Calculated properties

According to r2SCAN, HfZr3O8 (P1) (remark: signs depend on the cell's orientation) has a piezoelectric coefficient d21 of 2.6 pC/N, a piezoelectric coefficient d22 of 1.8 pC/N, a piezoelectric coefficient d23 of 3.7 pC/N, a piezoelectric coefficient d24 of 0.5 pC/N, a piezoelectric coefficient d25 of 0.3 pC/N and a piezoelectric coefficient d26 of 2.3 pC/N.

According to r2SCAN+rVV10 and r2SCAN, BeTe2Zn (Pna21) (remark: signs depend on the cell's orientation) has a piezoelectric coefficient d15 of -0.6 pC/N, a piezoelectric coefficient d24 of -0.9 pC/N, a piezoelectric coefficient d31 of -0.5 pC/N, a piezoelectric coefficient d32 of -0.6 pC/N and a piezoelectric coefficient d33 of 1.8 pC/N.

At the r2SCAN level, AlCu2InS4 (I-42m) (remark: signs depend on the cell's orientation) shows a piezoelectric coefficient d14 of -6.2 pC/N and a piezoelectric coefficient d36 of -2.7 pC/N.

According to r2SCAN, Ag3Cu3P2S8 (P1) (remark: signs depend on the cell's orientation) has a piezoelectric coefficient d21 of -0.2 pC/N, a piezoelectric coefficient d22 of 1.5 pC/N, a piezoelectric coefficient d23 of -1.0 pC/N, a piezoelectric coefficient d24 of -1.3 pC/N, a piezoelectric coefficient d25 of -0.3 pC/N and a piezoelectric coefficient d26 of -6.8 pC/N.

According to r2SCAN+rVV10 and r2SCAN, BaCu2SnSeS3 (P1) (remark: signs depend on the cell's orientation) has a piezoelectric coefficient d11 of 2.2 pC/N, a piezoelectric coefficient d12 of 1.3 pC/N, a piezoelectric coefficient d13 of -2.3 pC/N, a piezoelectric coefficient d14 of 0.7 pC/N, a piezoelectric coefficient d15 of -4.5 pC/N and a piezoelectric coefficient d16 of 9.1 pC/N.

At the r2SCAN level, Ba2Si3O8 (dibarium trisilicate) (P21) (remark: signs depend on the cell's orientation) shows a piezoelectric coefficient d14 of -1.0 pC/N, a piezoelectric coefficient d16 of -1.1 pC/N, a piezoelectric coefficient d21 of -0.3 pC/N, a piezoelectric coefficient d22 of 0.6 pC/N, a piezoelectric coefficient d23 of 0.2 pC/N and a piezoelectric coefficient d25 of -1.2 pC/N.

At the r2SCAN level, N2O3Ti3 (Cm) (remark: signs depend on the cell's orientation) shows a piezoelectric coefficient d11 of 0.1 pC/N, a piezoelectric coefficient d12 of 1.7 pC/N, a piezoelectric coefficient d13 of -0.1 pC/N, a piezoelectric coefficient d15 of 0.0 pC/N, a piezoelectric coefficient d24 of 1.1 pC/N and a piezoelectric coefficient d26 of 4.2 pC/N.

According to r2SCAN+rVV10 and r2SCAN, PtSeS (P3m1) (remark: signs depend on the cell's orientation) has a piezoelectric coefficient d15 of -11.2 pC/N, a piezoelectric coefficient d22 of 1.9 pC/N, a piezoelectric coefficient d31 of 2.3 pC/N and a piezoelectric coefficient d33 of -24.4 pC/N.

According to r2SCAN+rVV10 and r2SCAN, Ba2InSe5Sm (Cmc21) (remark: signs depend on the cell's orientation) has a piezoelectric coefficient d15 of 1.3 pC/N, a piezoelectric coefficient d24 of 7.2 pC/N, a piezoelectric coefficient d31 of -0.8 pC/N, a piezoelectric coefficient d32 of 6.8 pC/N and a piezoelectric coefficient d33 of -2.9 pC/N.

At the r2SCAN level, β-cuprous thiocyanate (P63mc) (remark: signs depend on the cell's orientation) shows a piezoelectric coefficient d15 of 2.9 pC/N, a piezoelectric coefficient d31 of -0.4 pC/N and a piezoelectric coefficient d33 of -0.2 pC/N.

According to r2SCAN, gamma-barium aluminum pentafluoride (remark: signs depend on the cell's orientation) has a piezoelectric coefficient d14 of 5.8 pC/N, a piezoelectric coefficient d16 of -19.7 pC/N, a piezoelectric coefficient d21 of -7.8 pC/N, a piezoelectric coefficient d22 of 17.2 pC/N, a piezoelectric coefficient d23 of -0.5 pC/N and a piezoelectric coefficient d25 of 4.4 pC/N.

According to r2SCAN+U and HSE06, CuMnO6Sb (P42nm) (remark: signs depend on the cell's orientation) has a piezoelectric coefficient d15 of 0.6 pC/N, a piezoelectric coefficient d31 of 0.0 pC/N and a piezoelectric coefficient d33 of -0.1 pC/N.

According to r2SCAN, SiO2 (silicon(IV) oxide) (I-43m) (remark: signs depend on the cell's orientation) has a piezoelectric coefficient d14 of 4.9 pC/N.

According to r2SCAN, Ca2ZrSnO6 (R3) (remark: signs depend on the cell's orientation) has a piezoelectric coefficient d11 of 0.2 pC/N, a piezoelectric coefficient d14 of 0.9 pC/N, a piezoelectric coefficient d15 of 6.7 pC/N, a piezoelectric coefficient d22 of 0.5 pC/N, a piezoelectric coefficient d31 of -3.5 pC/N and a piezoelectric coefficient d33 of 13.4 pC/N.

At the r2SCAN+U and PBEsol+U level, CrO6PdSb (P42nm) (remark: signs depend on the cell's orientation) shows a piezoelectric coefficient d15 of -0.3 pC/N, a piezoelectric coefficient d31 of 0.0 pC/N and a piezoelectric coefficient d33 of 0.2 pC/N.

At the r2SCAN+U and HSE06 level, O9Ti5 (P1) (remark: signs depend on the cell's orientation) shows a piezoelectric coefficient d21 of 0.3 pC/N, a piezoelectric coefficient d22 of -3.5 pC/N, a piezoelectric coefficient d23 of 1.0 pC/N, a piezoelectric coefficient d24 of -1.5 pC/N, a piezoelectric coefficient d25 of -2.7 pC/N and a piezoelectric coefficient d26 of -2.9 pC/N.

According to r2SCAN and HSE06, IrO6SrTi (P312) (remark: signs depend on the cell's orientation) has a piezoelectric coefficient d14 of 1.4 pC/N and a piezoelectric coefficient d22 of 5.4 pC/N.

At the r2SCAN+rVV10 and PBEsol+U level, FeIn2Se3Te (P1) (remark: signs depend on the cell's orientation) shows a piezoelectric coefficient d11 of -0.4 pC/N, a piezoelectric coefficient d12 of 1.3 pC/N, a piezoelectric coefficient d13 of -0.9 pC/N, a piezoelectric coefficient d14 of 4.4 pC/N, a piezoelectric coefficient d15 of -2.2 pC/N and a piezoelectric coefficient d16 of -0.2 pC/N.

At the r2SCAN+rVV10 and r2SCAN level, C4H4Li2O6 (Cc) (remark: signs depend on the cell's orientation) shows a piezoelectric coefficient d11 of 4.7 pC/N, a piezoelectric coefficient d12 of 1.0 pC/N, a piezoelectric coefficient d13 of -1.5 pC/N, a piezoelectric coefficient d15 of -2.3 pC/N, a piezoelectric coefficient d24 of -4.0 pC/N and a piezoelectric coefficient d26 of 5.2 pC/N.

According to r2SCAN, Pd4Sb4TiZr2 (I-42m) (remark: signs depend on the cell's orientation) has a piezoelectric coefficient d14 of -0.2 pC/N and a piezoelectric coefficient d36 of 0.3 pC/N.

At the r2SCAN level, chalcopyrite copper aluminium disulphide (remark: signs depend on the cell's orientation) shows a piezoelectric coefficient d14 of 2.7 pC/N and a piezoelectric coefficient d36 of 2.2 pC/N.

At the r2SCAN level, rhombohedral neodymium aluminium borate (remark: signs depend on the cell's orientation) shows a piezoelectric coefficient d11 of -6.0 pC/N and a piezoelectric coefficient d14 of 8.3 pC/N.

According to r2SCAN, O9V2Zn4 (P21) (remark: signs depend on the cell's orientation) has a piezoelectric coefficient d14 of -1.6 pC/N, a piezoelectric coefficient d16 of 5.3 pC/N, a piezoelectric coefficient d21 of 1.3 pC/N, a piezoelectric coefficient d22 of 2.5 pC/N, a piezoelectric coefficient d23 of -0.5 pC/N and a piezoelectric coefficient d25 of -12.6 pC/N.

At the r2SCAN level, BaGeB2S6 (P1) (remark: signs depend on the cell's orientation) shows a piezoelectric coefficient d21 of -0.7 pC/N, a piezoelectric coefficient d22 of 1.8 pC/N, a piezoelectric coefficient d23 of 0.5 pC/N, a piezoelectric coefficient d24 of -9.6 pC/N, a piezoelectric coefficient d25 of -0.2 pC/N and a piezoelectric coefficient d26 of 20.2 pC/N.

At the r2SCAN+rVV10 and r2SCAN level, alpha-cadmium indium selenide (remark: signs depend on the cell's orientation) shows a piezoelectric coefficient d14 of 11.5 pC/N and a piezoelectric coefficient d36 of 9.3 pC/N.

At the r2SCAN level, Nd3O12Sb5 (I-43m) (remark: signs depend on the cell's orientation) shows a piezoelectric coefficient d14 of 6.7 pC/N.

At the r2SCAN level, Sr2GaAlS5 (Cmc21) (remark: signs depend on the cell's orientation) shows a piezoelectric coefficient d15 of -4.0 pC/N, a piezoelectric coefficient d24 of 8.9 pC/N, a piezoelectric coefficient d31 of -2.3 pC/N, a piezoelectric coefficient d32 of 6.2 pC/N and a piezoelectric coefficient d33 of 2.7 pC/N.

At the r2SCAN level, HgMgS2 (Cm) (remark: signs depend on the cell's orientation) shows a piezoelectric coefficient d31 of -3.0 pC/N, a piezoelectric coefficient d32 of 7.8 pC/N, a piezoelectric coefficient d33 of -4.9 pC/N and a piezoelectric coefficient d35 of 8.5 pC/N.

At the r2SCAN+rVV10 and r2SCAN level, Al3InTe4 (P63mc) (remark: signs depend on the cell's orientation) shows a piezoelectric coefficient d15 of -3.0 pC/N, a piezoelectric coefficient d31 of 0.1 pC/N and a piezoelectric coefficient d33 of -3.3 pC/N.

At the r2SCAN+rVV10 and r2SCAN level, MoSe2Te2W (P-6m2) (remark: signs depend on the cell's orientation) shows a piezoelectric coefficient d22 of 1.2 pC/N.

At the r2SCAN level, Al5As3Se3 (Pmm2) (remark: signs depend on the cell's orientation) shows a piezoelectric coefficient d15 of -3.0 pC/N, a piezoelectric coefficient d24 of -5.2 pC/N, a piezoelectric coefficient d31 of -0.5 pC/N, a piezoelectric coefficient d32 of -0.5 pC/N and a piezoelectric coefficient d33 of 0.4 pC/N.

At the r2SCAN+U and HSE06 level, Ni2FeGeO6 (P1) (remark: signs depend on the cell's orientation) shows a piezoelectric coefficient d31 of 0.2 pC/N, a piezoelectric coefficient d32 of 1.0 pC/N, a piezoelectric coefficient d33 of 0.4 pC/N, a piezoelectric coefficient d34 of -3.4 pC/N, a piezoelectric coefficient d35 of 1.1 pC/N and a piezoelectric coefficient d36 of -0.9 pC/N.